DFT results

Within ωB97X-D3(BJ), the transition state of the gas-phase protolysis CrO2Cl2 + CH3CH(CH3)OH → CrO2(CH3CH(CH3)O)Cl + HCl (on the singlet potential energy surface) is found to have an incipient H–Cl bond distance of 1.55 Å and a forming-bond H-Cl Mayer BO of 0.52.